According to r2SCAN+rVV10, In(101) on top of AlPO4(10−12) (berlinite type) (remark: this method failed a lab check: a work of adhesion's change between two substrates) has a work of separation (WoS) of 0.25 J m⁻² and a work of adhesion (capped at twice the metal surface energy) of 0.25 J m⁻².

At the r²SCAN level, PtAuAl4 [#123] shows an electric field gradient V_zz at Au of -4.38 ×10²¹ V/m², a (V_xx − V_yy)/V_zz at the Au site of 0.00, an unsigned quadrupole coupling constant (QCC) of Au of 57.9 MHz and a highest Au NQR frequency of 28.9 MHz.

At the r²SCAN level, Ti2O(PO4)2 [#2] (temperature: 600 K) shows a median phonon group velocity (heat-carrying modes, minimum-κ direction) of 1.3 km s⁻¹ and a median phonon lifetime (heat-carrying modes, minimum-κ direction) of 1.2 ps.

At the r²SCAN level, Y4Fe3IrSi4 [P-4m2] shows an electric field gradient V_zz at Ir of 10.5 ×10²¹ V/m², a (V_xx − V_yy)/V_zz at the Ir site of 0.35, an unsigned quadrupole coupling constant (QCC) of Ir of 208 MHz and a highest Ir NQR frequency of 106 MHz.

At the r²SCAN level, Sr2AuAl7 [#99] shows an electric field gradient V_zz at Au of -15.3 ×10²¹ V/m², a (V_xx − V_yy)/V_zz at the Au site of 0.00, an unsigned quadrupole coupling constant (QCC) of Au of 202 MHz and a highest Au NQR frequency of 101 MHz.

At the HSE06 level, interstitial Cl in amorphous LaAlO3 (remark: this method failed its lab check; a learned potential made the glass) shows a CTL standard deviation across sites, (0/-1), relative to E_VBM of 0.34 eV.

According to r²SCAN, Mg3IrIn3 [#194] has an unsigned quadrupole coupling constant (QCC) of Ir of 140 MHz and a highest Ir NQR frequency of 70.0 MHz.

According to r2SCAN with HSE06 band edges, the O_i defect in MgGeO3 ilmenite (remark: further charges may be stable) has an emission bandwidth at room temperature for electron capture by a center of charge +1 of 0.80 eV.

According to r2SCAN+rVV10, I41md NbAs(001) on C2/c SrGeO3(10-1) (remark: this method failed a lab check: work of separation) has a work of interfacial separation of 0.56 J m⁻².

At the r2SCAN with HSE06 band edges level, Mn on Dy's site in Dy2OS2 [Pnma] (site 4c at 0.16 0.25 0.76, in the growth that favours it most) shows a formation energy with the Fermi level at midgap of 0.59 eV.

At the r²SCAN level, the 197Au Mössbauer spectrum of Sc4Rh3Au [P4/mmm] shows a quadrupole splitting (QS) at the Au site of 0.12 mm/s, an electric field gradient V_zz at Au of 1.11 ×10²¹ V/m² and a (V_xx − V_yy)/V_zz at the Au site of 0.00.

According to r²SCAN, Ti3Nb3Ir2 [#155] has an electric field gradient V_zz at Ir of -1.15 ×10²¹ V/m², a (V_xx − V_yy)/V_zz at the Ir site of 0.00, an unsigned quadrupole coupling constant (QCC) of Ir of 22.7 MHz and a highest Ir NQR frequency of 11.3 MHz.